Calculated properties

| formula | symmetry | case | theory | computed minimum direct band gap [eV] | measured |
|---|---|---|---|---|---|
| Bi2Se2Te | - | two-dimensional structure | DFT (r2SCAN) | 1.579 | - |
| hydrophilite (CaCl2) | - | - | HSE06@PBE | 7.200 | band gap = 10.5 eV (single crystal, XPS and quantum yield) |
| ZnHg2MgS4 | P3m1 | - | PBE+D3 | 0.470 | - |
| Ruddlesden-Popper TiSr2O4 | - | biaxial ε_∥ = +1.5%, (100) plane | GW (G0W0@PBEsol) | 4.080 | - |
| Ga3As2Sb | I-4m2 | - | DFT (r2SCAN) | 0.435 | - |
| BaO | P63/mmc | - | GW (G0W0@PBE) | 3.275 | BaO (NaCl type, Fm-3m): smallest direct gap = 3.98 eV (single crystal, 2 K, direct gap at X point) |
| W2SSe3 | P3m1 | biaxial ε_∥ = -1.2%, (0001) plane | DFT (LDA) | 1.410 | - |
| GeSiO4 | Imm2 | 5 GPa | GLLB-SC | 7.681 | - |